{"compound": "C8H7BrO2", "space_group": "P-1", "system": "+2% biaxial strain in the (001) plane", "method": "r²SCAN+D3(BJ)", "electron band mass [m_0]": 6.39}
{"compound": "InAlSe2", "space_group": "No. 122", "method": "GLLB-SC", "electron band mass [m_0]": 0.39}
{"compound": "orthorhombic benzene (C6H6)", "system": "biaxial ε∥ = +1.5%, (010) plane", "method": "HSE06+D3(BJ)", "remark": "doubtful: the cell isn't fully relaxed", "electron band mass [m_0]": 1.72}
{"compound": "GaAl3P2Sb2", "space_group": "No. 38", "method": "HSE06", "electron band mass [m_0]": 0.19}
{"compound": "C10H6Te2", "space_group": "No. 2", "method": "HSE06+D3", "electron band mass [m_0]": 1.75}
{"compound": "open-framework Si (Si24)", "space_group": "Cmcm", "system": "-0.8% uniaxial strain along [001]", "method": "LDA", "electron band mass [m_0]": 0.27, "expt.": "unstrained Si (phase not stated): electron mass 0.19 m_e (light electrons (smaller of two masses))"}
{"compound": "In4Ga2Se5S", "space_group": "No. 156", "system": "at 2 gigapascals", "method": "LDA", "remark": "doubtful: the gap is so narrow that the bands may be inverted", "electron band mass [m_0]": 0.06}
{"compound": "Sr3PbS4", "space_group": "No. 123", "method": "r²SCAN", "electron band mass [m_0]": 0.23}
{"compound": "C4H7I2NS2", "space_group": "Cc", "system": "at 2.5 GPa", "method": "mBJ", "remark": "doubtful", "electron band mass [m_0]": 9.33}
{"compound": "Rb4O8ICl3", "space_group": "No. 44", "system": "+2% axial strain in the [010] direction", "method": "HLE16", "remark": "doubtful", "electron band mass [m_0]": 1.06}
{"compound": "RuN3O3Br", "space_group": "No. 186", "system": "cell parameters taken from FeN3O3Br", "method": "rVV10", "electron band mass [m_0]": 5.98}
{"compound": "InSiO3", "space_group": "No. 162", "system": "cell parameters taken from InGeO3", "method": "HSE06", "electron band mass [m_0]": 0.29}
{"compound": "C14H8O2", "space_group": "No. 14", "method": "LDA", "remark": "doubtful", "electron band mass [m_0]": 2.62}
{"compound": "silicon monotelluride", "space_group": "No. 36", "system": "[001] axis strained by +1.5%, remaining dimensions unchanged", "method": "rev-vdW-DF2", "electron band mass [m_0]": 0.21}
{"compound": "C4H5N3Te", "space_group": "No. 2", "method": "HSE06+D3(BJ)", "remark": "doubtful", "electron band mass [m_0]": 1.85}
{"compound": "ε-bismuth sesquioxide", "method": "PBEsol", "electron band mass [m_0]": 0.54}
{"compound": "sulfurous oxychloride", "space_group": "No. 14", "system": "at 1 gigapascals", "method": "r²SCAN+D3(BJ)", "remark": "doubtful", "electron band mass [m_0]": 2.52}
{"compound": "CrGaF6", "space_group": "P-3", "method": "PBEsol", "remark": "doubtful", "electron band mass [m_0]": 7.17}
{"compound": "C8H18N2Se4", "space_group": "No. 12", "system": "cell parameters taken from C8H18N2S4", "method": "optB88-vdW", "electron band mass [m_0]": 1.41}
{"compound": "CrGaB2O6", "space_group": "No. 148", "system": "+1.5% axial strain in the [0001] direction", "method": "PBEsol", "remark": "doubtful", "electron band mass [m_0]": 2.60}
{"compound": "C6H6O4", "space_group": "No. 4", "method": "optB88-vdW", "electron band mass [m_0]": 2.51}
{"compound": "RbGaHf2O6", "space_group": "No. 123", "system": "biaxial ε∥ = +1.5%, (110) plane", "method": "PBEsol", "electron band mass [m_0]": 0.44}
{"compound": "C4H8N2O2Se", "space_group": "No. 2", "system": "at 1.5 gigapascals", "method": "HSE06+D3", "remark": "doubtful", "electron band mass [m_0]": 2.75}
{"compound": "C28H22O2S4", "space_group": "P21/c", "system": "at 2 GPa", "method": "SCC-DFTB+LJ (tight binding)", "electron band mass [m_0]": 3.67}
{"compound": "Ta2O5", "space_group": "Pbam", "system": "+1% uniaxial strain along [100]", "method": "PBEsol", "electron band mass [m_0]": 0.69}
{"compound": "rock-salt ZnO", "space_group": "Fm-3m", "system": "-1% uniaxial strain along [111]", "method": "PBEsol+D3(BJ)", "electron band mass [m_0]": 0.20, "expt.": "unstrained ZnO (phase not stated): electron mass 0.24 m_e (single crystal, bare mass, magnetic field perpendicular to c, cyclotron resonance)"}
{"compound": "HfSi3O8", "space_group": "C2/m", "method": "r²SCAN", "electron band mass [m_0]": 0.97}
{"compound": "orthorhombic mercury monoxide", "method": "HSE06+D3", "electron band mass [m_0]": 1.32}
{"compound": "La2TaNbO8", "space_group": "No. 5", "system": "biaxial ε∥ = -1.6%, (100) plane", "method": "HSE06", "remark": "doubtful", "electron band mass [m_0]": 1.15}
{"compound": "silicon(IV) bromide", "space_group": "No. 217", "method": "r²SCAN", "electron band mass [m_0]": 1.34}
{"compound": "Mg4SnSiO8", "space_group": "P3m1", "system": "+2% uniaxial strain along [1-100]", "method": "PBEsol", "electron band mass [m_0]": 0.41}
{"compound": "C2H4N2S2", "space_group": "P21/c", "method": "rVV10", "electron band mass [m_0]": 1.34}